Calculations on an iron-for-nickel substitution (Fe_Ni) (site 3 of 4) in MoNi9Al2 (P4/mmm) (1 in 36) with r2SCAN meta-GGA yield a substitution energy of 0.60 eV.

Calculations on FeSbSe (P2_1/c) with HSE06 hybrid DFT yield a calculated smallest valence-to-conduction band gap at the same k-point of 1.446 eV.

With vdW-DF2, we obtain for Rb2NiCl5 (I4mm) a magnetization M of 0.12 μ_B/atom.

Calculations on a (110)-oriented TiPdNiSn surface (F-43m) (6.6 Å film) with DFT-LDA yield an electronic density of states near the Fermi level (within about 0.2 eV) of 1.022 states/eV per atom.

Calculations on an antimony-for-selenium substitution (Sb_Se) in Ba3SeF3 (R-3) (1 in 4) with DFT-LDA (remark: doubtful: the moment doesn't fit the electron count, so bands are partly filled on this k-mesh) yield a calculated maximum bandgap in the neighbourhood of the Fermi energy of 0.514 eV and a calculated HOMO-LUMO energy gap ΔE_HL of 0.000 eV.

With HISS, we obtain for CrRh2Se4 (P-1) a largest local spin magnetic moment μ_spin of 3.604 Bohr magnetons.

With DFT (PBEsol), we obtain for La3Bi7 (Cmmm) a lowest zone-center optical phonon frequency (negative if imaginary) of 19.38 cm⁻¹.

With HISS, we obtain for a (010)-cut slab of manganese tetraboride (about 11 Å thick, with Ga for the outermost B) a spin polarization near the Fermi level of -32.48 % and a largest local spin magnetic moment μ_spin of 1.264 Bohr magnetons.

Calculations on neutral germanium on the zinc site (Ge_Zn) in SrMgZnGe2 (I-4m2) (25-atom cell, from the pure elements) with r²SCAN+SOC (remark: doubtful: it includes the strain energy of another functional's geometry) yield a defect formation energy of 1.03 eV.

Calculations on a (001)-oriented MgSi2O5 surface (Cmcm) (4.8 Å film) with DFT (PBEsol) yield an electron affinity (EA) of 4.41 eV.

With r²SCAN+SOC, we obtain for a (001)-oriented Mg2LaY2 surface (Cmcm) (5.5 Å film) a work function φ of 3.37 eV.

Calculations on a (100)-oriented Zn5S2SeTe2 surface (I-4m2) (4.0 Å film) with r2SCAN meta-GGA yield a surface energy of 0.31 J/m².

Calculations on a (11-20)-oriented CdHg3S2Te2 surface (R3m) (8.7 Å film) with HISS (remark: doubtful: it includes the strain energy of another functional's geometry) yield a surface energy of 0.12 J/m².

Calculations on a (111)-cut slab of Y6Al2C (about 11 Å thick (on the ordered crystal's own axes), with Sn for the outermost Al) with HSE06 hybrid DFT yield a calculated energy gap of 0.00 eV.

With r2SCAN meta-GGA, we obtain for a (010) film of MoRuNi (about 8 Å thick (on the ordered crystal's own axes)) a work function φ of 4.83 eV.

Calculations on a (001)-cut slab of CrAl12 (about 8 Å thick, with Zn for the outermost Al) with DFT (PBEsol) yield an electronic density of states near the Fermi level (within about 0.2 eV) of 0.444 states/eV per atom and a largest local spin magnetic moment μ_spin of 2.000 Bohr magnetons.

Calculations on Mg4IrPdGe2 (P-6m2) with HSE03 yield an incompressibility of 97 GPa.

With HSE06 hybrid DFT, we obtain for the (100) surface of Cd4AsSe2I (I-42m) (9.3 Å film) a surface energy of 0.36 J/m².

With r2SCAN meta-GGA, we obtain for a (101)-oriented SrCu4Ga4 surface (I4/m) (7.9 Å film) an electronic density of states near the Fermi level (within about 0.2 eV) of 0.393 states/eV per atom.

With r²SCAN+D3(BJ), we obtain for Al substituting for Sn (site 1 of 2) in SnGe4 (Cm) (1 in 6) an electronic density of states near the Fermi level (within about 0.4 eV) of 0.136 states/eV per atom.

Calculations on Y2AgCu4Ga3 (C222) with TM yield an electronic density of states near the Fermi level (within about 0.4 eV) of 0.539 states/eV per atom.

Calculations on a neutral Ga-on-Ba antisite in BaAu3Ga2 (P6/mmm) (36-atom cell, from the pure elements) with r²SCAN+SOC (remark: doubtful: it includes the strain energy of another functional's geometry) yield a defect formation energy of 2.64 eV.

Calculations on an indium-for-silicon substitution (In_Si) (3-fold site) in Yb3Si5 (P31m) (1 in 15) with DFT (PBEsol) yield a substitution energy of 1.23 eV.

With DFT (PBEsol), we obtain for HgZn2Te3 (I-4m2) (remark: without LO-TO splitting) a highest Γ-point phonon frequency of 185 cm⁻¹.